We ran ωB97X-D3(BJ) on the addition reaction WOF4 + HF → W(OH)F5 in the gas phase and found that its ΔS_rxn at 298 K and 1 bar is -119.3 J/(mol K) and its ΔZPE of reaction is 6.5 kJ/mol.

We ran ωB97X-D3(BJ) on the gas-phase protolysis RhHCl2 + H2 → RhH2Cl + HCl and found that its ΔS_rxn at 298 K and 1 bar is 10.0 J/(mol K) and its ΔZPE of reaction is 10.1 kJ/mol.

We ran ωB97X-D3(BJ) on the gas-phase abstraction Cu(iPr-amd) + H → Cu(CH3CH(CH3)NC(CH3)NC(CH3)CH3) + H2 (iPr-amd: N,N'-diisopropylacetamidinate) and found that its ΔS_rxn at 298 K and 1 bar is 18.5 J/(mol K).

When the gas-phase ligand exchange AlH(CH3)2 + Si(CH3)3(N(CH3)2) → AlH(N(CH3)2)(CH3) + Si(CH3)4 is calculated with ωB97X-D3(BJ), the ΔS_rxn at 298 K and 1 bar is -31.1 J/(mol K) and the ΔZPE of reaction is 4.9 kJ/mol.